Computed values

Al2 La3 O9 Ti1 (space group P-3m1, No. 164)
functional: EV93
computed bandgap energy: 0.0 eV